First-principles data

Within r2SCAN+SOC, Pt7Cu (Fm-3m) (r2SCAN-relaxed structure) is found to have a ballistic conductance per area (across the (001) plane) of 1.26 ×10¹⁵ S/m², a ballistic conductance per area (across the (110) plane) of 1.28 ×10¹⁵ S/m² and a ballistic conductance per area (across the (111) plane) of 1.21 ×10¹⁵ S/m².
full-Heusler LiRhGa2 (r2SCAN-relaxed structure) was studied in r2SCAN+SOC, where its ballistic conductance per area (across the (001) plane) equals 0.922 ×10¹⁵ S/m², its ballistic conductance per area (across the (110) plane) equals 0.885 ×10¹⁵ S/m² and its ballistic conductance per area (across the (111) plane) equals 0.919 ×10¹⁵ S/m².
Ba3Sn5 (Cmcm) (r2SCAN structure, axes b < a < c) was studied in HSE06, where its ballistic conductance per area (across the (001) plane) equals 0.201 ×10¹⁵ S/m², its ballistic conductance per area (across the (100) plane) equals 0.162 ×10¹⁵ S/m², its ballistic conductance per area (across the (010) plane) equals 0.189 ×10¹⁵ S/m², its ballistic conductance per area (across the (110) plane) equals 0.184 ×10¹⁵ S/m², its ballistic conductance per area (across the (101) plane) equals 0.183 ×10¹⁵ S/m² and its ballistic conductance per area (across the (011) plane) equals 0.198 ×10¹⁵ S/m².
Chevrel-phase SnMo6Se8 (r2SCAN-relaxed structure) was studied in PBEsol, where its ballistic conductance per area (across the (0001) plane) equals 0.155 ×10¹⁵ S/m², its ballistic conductance per area (across the (10-10) plane) equals 0.122 ×10¹⁵ S/m², its ballistic conductance per area (across the (11-20) plane) equals 0.121 ×10¹⁵ S/m² and its ballistic conductance per area (across the (10-11) plane) equals 0.136 ×10¹⁵ S/m².
Within LAK, Hf3As2 (Pnma) (r2SCAN-optimized geometry with lattice parameters b < c < a) is found to have a ballistic conductance per area (across the (001) plane) of 0.247 ×10¹⁵ S/m², a ballistic conductance per area (across the (100) plane) of 0.219 ×10¹⁵ S/m², a ballistic conductance per area (across the (010) plane) of 0.214 ×10¹⁵ S/m², a ballistic conductance per area (across the (110) plane) of 0.215 ×10¹⁵ S/m², a ballistic conductance per area (across the (101) plane) of 0.233 ×10¹⁵ S/m² and a ballistic conductance per area (across the (011) plane) of 0.222 ×10¹⁵ S/m².
Within r2SCAN+SOC, YCo2Si2 (I4/mmm) (r2SCAN-relaxed structure) is found to have a ballistic conductance per area (across the (001) plane) of 0.593 ×10¹⁵ S/m², a ballistic conductance per area (across the (100) plane) of 0.437 ×10¹⁵ S/m², a ballistic conductance per area (across the (110) plane) of 0.426 ×10¹⁵ S/m², a ballistic conductance per area (across the (101) plane) of 0.470 ×10¹⁵ S/m² and a ballistic conductance per area (across the (111) plane) of 0.451 ×10¹⁵ S/m².
Within r2SCAN+SOC, β-strontium disilicide (I4_1/amd) (r2SCAN-relaxed structure) is found to have a ballistic conductance per area (across the (001) plane) of 0.225 ×10¹⁵ S/m², a ballistic conductance per area (across the (100) plane) of 0.314 ×10¹⁵ S/m², a ballistic conductance per area (across the (110) plane) of 0.349 ×10¹⁵ S/m², a ballistic conductance per area (across the (101) plane) of 0.309 ×10¹⁵ S/m² and a ballistic conductance per area (across the (111) plane) of 0.345 ×10¹⁵ S/m².
Within HSE06, MgZn2-type ScRe2 (r2SCAN-relaxed structure) is found to have a ballistic conductance per area (across the (0001) plane) of 0.618 ×10¹⁵ S/m², a ballistic conductance per area (across the (10-10) plane) of 0.492 ×10¹⁵ S/m², a ballistic conductance per area (across the (11-20) plane) of 0.500 ×10¹⁵ S/m² and a ballistic conductance per area (across the (10-11) plane) of 0.551 ×10¹⁵ S/m².
Within HSE06, NbRhP (Pnma) (geometry optimized at the r²SCAN level, axis convention b < a < c) is found to have a ballistic conductance per area (across the (111) plane) of 0.452 ×10¹⁵ S/m².
Within r2SCAN+SOC, Pt5Ga3 (Cmmm) (r²SCAN meta-GGA geometry, axes labelled b, a, c from longest to shortest) (remark: the lattice has imaginary phonons at 295 K in one or more functionals) is found to have a ballistic conductance per area (across the (001) plane) of 0.543 ×10¹⁵ S/m², a ballistic conductance per area (across the (100) plane) of 0.642 ×10¹⁵ S/m², a ballistic conductance per area (across the (010) plane) of 0.303 ×10¹⁵ S/m², a ballistic conductance per area (across the (110) plane) of 0.517 ×10¹⁵ S/m², a ballistic conductance per area (across the (101) plane) of 0.555 ×10¹⁵ S/m² and a ballistic conductance per area (across the (011) plane) of 0.511 ×10¹⁵ S/m².
C11b moly disilicide was studied in r2SCAN (remark: not checked against measurements), where its ballistic conductance per area (across the (001) plane) equals 0.120 ×10¹⁵ S/m², its ballistic conductance per area (across the (100) plane) equals 0.108 ×10¹⁵ S/m², its ballistic conductance per area (across the (110) plane) equals 0.113 ×10¹⁵ S/m², its ballistic conductance per area (across the (101) plane) equals 0.126 ×10¹⁵ S/m², its ballistic conductance per area (across the (111) plane) equals 0.121 ×10¹⁵ S/m² and its ballistic conductance per area (mean over all planes) equals 0.127 ×10¹⁵ S/m².
Within HSE06, Ca3Tl5 (Cmcm) (geometry optimized at the r²SCAN level, axis convention b < a < c) is found to have a ballistic conductance per area (across the (001) plane) of 0.292 ×10¹⁵ S/m², a ballistic conductance per area (across the (100) plane) of 0.291 ×10¹⁵ S/m², a ballistic conductance per area (across the (010) plane) of 0.262 ×10¹⁵ S/m², a ballistic conductance per area (across the (110) plane) of 0.293 ×10¹⁵ S/m², a ballistic conductance per area (across the (101) plane) of 0.291 ×10¹⁵ S/m² and a ballistic conductance per area (across the (011) plane) of 0.286 ×10¹⁵ S/m².
Nb5Ge3 (I4/mcm) (r2SCAN-relaxed structure) was studied in HSE06, where its ballistic conductance per area (across the (001) plane) equals 0.245 ×10¹⁵ S/m², its ballistic conductance per area (across the (100) plane) equals 0.309 ×10¹⁵ S/m², its ballistic conductance per area (across the (110) plane) equals 0.321 ×10¹⁵ S/m², its ballistic conductance per area (across the (101) plane) equals 0.274 ×10¹⁵ S/m² and its ballistic conductance per area (across the (111) plane) equals 0.287 ×10¹⁵ S/m².
Au2TiAl (Fm-3m) (r2SCAN structure) was studied in r2SCAN (remark: the lattice has imaginary phonons at 295 K in one or more functionals), where its ballistic conductance per area (across the (001) plane) equals 0.536 ×10¹⁵ S/m², its ballistic conductance per area (across the (110) plane) equals 0.554 ×10¹⁵ S/m² and its ballistic conductance per area (across the (111) plane) equals 0.590 ×10¹⁵ S/m².
Cu3SbSe4 (I-42m) (r2SCAN structure) was studied in r2SCAN+SOC, where its ballistic conductance per area (across the (001) plane) equals 0.108 ×10¹⁵ S/m², its ballistic conductance per area (across the (100) plane) equals 0.141 ×10¹⁵ S/m², its ballistic conductance per area (across the (110) plane) equals 0.146 ×10¹⁵ S/m², its ballistic conductance per area (across the (101) plane) equals 0.137 ×10¹⁵ S/m² and its ballistic conductance per area (across the (111) plane) equals 0.142 ×10¹⁵ S/m².
Within LAK, Na2HgPb (Cmcm) (r2SCAN structure, axes c < b < a) is found to have a ballistic conductance per area (across the (111) plane) of 0.0899 ×10¹⁵ S/m².
Within r2SCAN+SOC, La2Te5 (Cmcm) (geometry optimized at the r²SCAN level, axis convention a < c < b) (remark: without dispersion, so weakly bound layers or chains may lie too far apart) is found to have a ballistic conductance per area (across the (111) plane) of 0.334 ×10¹⁵ S/m².
Within r2SCAN, Sr3Ag2 (R-3) (r2SCAN-relaxed structure) is found to have a ballistic conductance per area (across the (0001) plane) of 0.269 ×10¹⁵ S/m², a ballistic conductance per area (across the (10-10) plane) of 0.222 ×10¹⁵ S/m², a ballistic conductance per area (across the (11-20) plane) of 0.223 ×10¹⁵ S/m² and a ballistic conductance per area (across the (10-11) plane) of 0.235 ×10¹⁵ S/m².
CaPtIn2 (Cmcm) (geometry optimized at the r²SCAN level, axis convention a < c < b) was studied in PBEsol, where its ballistic conductance per area (across the (001) plane) equals 0.555 ×10¹⁵ S/m², its ballistic conductance per area (across the (100) plane) equals 0.502 ×10¹⁵ S/m², its ballistic conductance per area (across the (010) plane) equals 0.373 ×10¹⁵ S/m², its ballistic conductance per area (across the (110) plane) equals 0.489 ×10¹⁵ S/m², its ballistic conductance per area (across the (101) plane) equals 0.507 ×10¹⁵ S/m² and its ballistic conductance per area (across the (011) plane) equals 0.525 ×10¹⁵ S/m².
Within LAK, pyrite copper disulphide (r2SCAN-relaxed structure) is found to have a ballistic conductance per area (across the (001) plane) of 0.543 ×10¹⁵ S/m², a ballistic conductance per area (across the (110) plane) of 0.579 ×10¹⁵ S/m² and a ballistic conductance per area (across the (111) plane) of 0.606 ×10¹⁵ S/m².
Within PBEsol, LaPd2Al3 (P6/mmm) (r2SCAN structure) is found to have a ballistic conductance per area (across the (0001) plane) of 0.480 ×10¹⁵ S/m², a ballistic conductance per area (across the (10-10) plane) of 0.651 ×10¹⁵ S/m², a ballistic conductance per area (across the (11-20) plane) of 0.664 ×10¹⁵ S/m² and a ballistic conductance per area (across the (10-11) plane) of 0.629 ×10¹⁵ S/m².
Within LAK, Lu3Cu4Si4 (Immm) (r2SCAN-relaxed structure, a < b < c) is found to have a ballistic conductance per area (across the (111) plane) of 0.313 ×10¹⁵ S/m².
Chevrel-phase YMo6S8 (r2SCAN-relaxed structure) was studied in r2SCAN, where its ballistic conductance per area (across the (0001) plane) equals 0.249 ×10¹⁵ S/m², its ballistic conductance per area (across the (10-10) plane) equals 0.0959 ×10¹⁵ S/m², its ballistic conductance per area (across the (11-20) plane) equals 0.0957 ×10¹⁵ S/m² and its ballistic conductance per area (across the (10-11) plane) equals 0.163 ×10¹⁵ S/m².
C11b molybdenum digermanide (r2SCAN-relaxed structure) was studied in HSE06, where its ballistic conductance per area (across the (001) plane) equals 0.0770 ×10¹⁵ S/m², its ballistic conductance per area (across the (100) plane) equals 0.0819 ×10¹⁵ S/m², its ballistic conductance per area (across the (110) plane) equals 0.0843 ×10¹⁵ S/m², its ballistic conductance per area (across the (101) plane) equals 0.0902 ×10¹⁵ S/m² and its ballistic conductance per area (across the (111) plane) equals 0.0883 ×10¹⁵ S/m².
Y2Au2Sn (P4_2/mnm) (r2SCAN-relaxed structure) was studied in r2SCAN+SOC, where its ballistic conductance per area (across the (001) plane) equals 0.322 ×10¹⁵ S/m², its ballistic conductance per area (across the (100) plane) equals 0.181 ×10¹⁵ S/m², its ballistic conductance per area (across the (110) plane) equals 0.183 ×10¹⁵ S/m², its ballistic conductance per area (across the (101) plane) equals 0.284 ×10¹⁵ S/m² and its ballistic conductance per area (across the (111) plane) equals 0.266 ×10¹⁵ S/m².
Within r2SCAN, LaPdCd (P-62m) (r2SCAN-relaxed structure) is found to have a ballistic conductance per area (across the (0001) plane) of 0.511 ×10¹⁵ S/m², a ballistic conductance per area (across the (10-10) plane) of 0.338 ×10¹⁵ S/m², a ballistic conductance per area (across the (11-20) plane) of 0.340 ×10¹⁵ S/m² and a ballistic conductance per area (across the (10-11) plane) of 0.493 ×10¹⁵ S/m².
Within HSE06, CrB-type ZrPt (geometry optimized at the r²SCAN level, axis convention a < c < b) (remark: the lattice has imaginary phonons at 295 K in one or more functionals) is found to have a ballistic conductance per area (across the (111) plane) of 0.453 ×10¹⁵ S/m².
Within r2SCAN, La3Ni4Si4 (Immm) (r2SCAN-relaxed structure, a < b < c) is found to have a ballistic conductance per area (across the (001) plane) of 0.339 ×10¹⁵ S/m², a ballistic conductance per area (across the (100) plane) of 0.556 ×10¹⁵ S/m², a ballistic conductance per area (across the (010) plane) of 0.482 ×10¹⁵ S/m², a ballistic conductance per area (across the (110) plane) of 0.512 ×10¹⁵ S/m², a ballistic conductance per area (across the (101) plane) of 0.552 ×10¹⁵ S/m² and a ballistic conductance per area (across the (011) plane) of 0.482 ×10¹⁵ S/m².
LaNi5P3 (Cmcm) (geometry optimized at the r²SCAN level, axis convention a < c < b) was studied in LAK, where its ballistic conductance per area (across the (111) plane) equals 0.458 ×10¹⁵ S/m².
ScNiP (Pnma) (r2SCAN structure, axes b < a < c) was studied in PBEsol (remark: its Fermi surface is small, so slight doping could change this greatly), where its ballistic conductance per area (across the (001) plane) equals 0.0314 ×10¹⁵ S/m², its ballistic conductance per area (across the (100) plane) equals 0.0261 ×10¹⁵ S/m², its ballistic conductance per area (across the (010) plane) equals 0.0480 ×10¹⁵ S/m², its ballistic conductance per area (across the (110) plane) equals 0.0440 ×10¹⁵ S/m², its ballistic conductance per area (across the (101) plane) equals 0.0302 ×10¹⁵ S/m² and its ballistic conductance per area (across the (011) plane) equals 0.0449 ×10¹⁵ S/m².
Within HSE06, LaRhSi3 (I4mm) (r2SCAN structure) is found to have a ballistic conductance per area (across the (001) plane) of 0.382 ×10¹⁵ S/m², a ballistic conductance per area (across the (100) plane) of 0.424 ×10¹⁵ S/m², a ballistic conductance per area (across the (110) plane) of 0.441 ×10¹⁵ S/m², a ballistic conductance per area (across the (101) plane) of 0.434 ×10¹⁵ S/m² and a ballistic conductance per area (across the (111) plane) of 0.440 ×10¹⁵ S/m².
Within r2SCAN, LuAuSi (P-6m2) (r2SCAN-relaxed structure) is found to have a ballistic conductance per area (across the (0001) plane) of 0.0954 ×10¹⁵ S/m², a ballistic conductance per area (across the (10-10) plane) of 0.109 ×10¹⁵ S/m², a ballistic conductance per area (across the (11-20) plane) of 0.109 ×10¹⁵ S/m² and a ballistic conductance per area (across the (10-11) plane) of 0.113 ×10¹⁵ S/m².